First-principles data

Compound  Case  Theory  Remark  log10 of the uptake rate ratio of Pt(111) to HfO₂ at 150 °C  log10 of the uptake rate ratio of Pt(111) to HfO₂ at 250 °C  log10 of the uptake rate ratio of Pt(111) to HfO₂ at 350 °C
Pt(111) (clean) vs. a-HfO₂ (6.7 OH nm⁻²)  initial uptake of tetrakis(dimethylamido)hafnium after the inhibitor 3-hexyne (100 Pa; a layer with a one-molecule gap in each cell wherever it stays), at 10 Pa precursor  transition-state theory on optB88-vdW//r²SCAN+rVV10 (no better than guessing on published processes)  r2SCAN+rVV10 missed its lab check on sticking probabilities; first steps on ideal surfaces, not a film's selectivity; one patch of a glass that a learned potential made; this approach missed its lab check on selectivity; uptake on Pt(111) is rough  -1.9  -3.4  -4.4